Crystal & System & Functional & Remark & Bonded C–H distance [angstrom] & Bonded C–O distance [angstrom] & Internuclear distance of the carbon-carbon bond [angstrom] & Height h above the top non-H atom of the adsorbate-free slab [angstrom] \\
\hline
silanol-terminated SiO2 (α-cristobalite, (101) face) with 4.9 single ≡Si–OH sites per nm² & C atom (in a molecule with no bond to the surface; bonded to H, O and C) of intact adsorbed MeCHO, coverage 0.61 per nm² & r2SCAN+rVV10 & at best metastable, as a reacted form is lower & 1.10 & 1.22 & 1.48 & 1.7 \\